DFT results

Within PBEsol, Ge$_{\mathrm{N}}$ in Sn$_2$CN$_2$O [Pccn, No. 56] (substituted fraction x = 1/16) (remark: doubtful: the moment doesn't fit the electron count, so bands are partly filled on this k-mesh) is found to have a M$_{tot}$ per cell of 0.889 μB and a max. atomic spin moment m$_s$ of 0.069 μB. A (100) slab of cesium tetrafluoroantimonate(III) [C2, No. 5] (7.5 Å thick film) was studied in mBEEF, where its conduction band minimum below the vacuum level equals 2.35 eV.